Computed values

We ran HSE on a zirconium-on-aluminum substitution (ZrAl) in aluminum arsenide (AlAs) and found that its distance from the Zr atom to its nearest neighbour, As (charge +1) is 2.56 Å and its displacement of the Zr atom from the lattice site (charge +1) is 0.12 Å.

We ran HSE06-D3(BJ)//r2SCAN+rVV10 with a CCSD(T) cluster correction on the etch step (*Si)GeI3 + HCl(g) → *SiH + GeI3Cl(g) (HCl breaking the last Ge-Si back bond) on Si(111), with one H on each top Si atom (1.15 nm² cell) (remark: not checked against measurements) and found that its adsorption energy before reaction (negative if bound) is -0.23 eV, its reaction energy (from the separated reactants to the separated products) is 0.45 eV, its reaction energy (from the separated reactants to the adsorbed products, before desorption) is 0.06 eV and its desorption energy of the gaseous product is 0.39 eV.

When the reaction Co(CO)* + 2 Cl* → Co vacancy + CoCl2(CO)(g) at a top Co atom (originally bonded to 5 Cl) on (10-14)-oriented CoCl<sub>2</sub> surface (surface area of 1.49 nm² per cell) is calculated with r2SCAN+rVV10 (remark: not checked against measurements; another spin state is close in energy), the desorption energy of the etch product is 2.69 eV.

We ran a collision-limit estimate on ωB97M-V//PBE0-D3(BJ) on the gas-phase reaction ReCl3 → ReCl2 + Cl (remark: not checked against measurements; a ground state's spin is unsure) and found that its log10 of an upper bound on the high-pressure rate constant in s⁻¹ (200 °C) is -19.5, its log10 of an upper bound on the high-pressure rate constant in s⁻¹ (300 °C) is -13.4 and its log10 of an upper bound on the high-pressure rate constant in s⁻¹ (400 °C) is -9.2.

When an N dangling bond (backed by two Ga and one Al) near the interface of SiO<sub>2</sub> on the polar faces of Al<sub>0.25</sub>Ga<sub>0.75</sub>N (0.8 Å into the Al0.25Ga0.75N from interface 2, the N face, (000-1), of Al0.25Ga0.75N against SiO2, total charge 0, reaction: N• + H2 → N-H + H) is calculated with r2SCAN+rVV10 (remark: one path at one site in one model; the start is hardly a minimum; the reactants have a lower arrangement; not checked against measurements), the energy of the initial state relative to the neutral dangling bond alone and H2 in the gas is 0.44 eV.

We ran ωB97M-V/C-PCM//B3LYP-D4 with no outer waters and a literature proton hydration energy on the aqueous half-reaction [Ir(OH)6]²⁻ + e⁻ ⇌ [Ir(OH)6]³⁻ (remark: the same calculation in ωB97M-V/SMD missed its lab check) and found that its standard reduction potential vs SHE is -1.24 V.

When (Al, Sb) co-doped rutile TiO<sub>2</sub> with 1 Al and 1 Sb on Ti sites in 16 formula units (lowest arrangement found, stress-free, space group Fmm2, the ideal rutile cell's axes a ≤ b) is calculated with DFT-LDA (remark: not checked against measurements; undoped rutile TiO2 comes out much too soft; includes local shifts around the defects), the mean polar displacement of Ti along a is 0.000 Å, the mean polar displacement of Ti along b is 0.000 Å and the mean polar displacement of Ti along c is 0.008 Å.

When an O atom (bonded to 2 In and 1 Ga; 2.66 Å from the defect) at an O vacancy holding one H (charge +1; as H on metal; the missing O was bonded to 1 In and 2 Ga; nearest metals Ga at 1.8 Å, In at 2.1 Å, Ga at 2.8 Å, Ga at 3.2 Å and Ga at 3.2 Å) in a-InGaZnO (In:Ga:Zn = 1:3:2) is calculated with LAK on r2SCAN geometries (remark: such values missed their lab check; a learned potential made the glass), the quadrupole coupling C_Q of ¹⁷O is 5.70 MHz.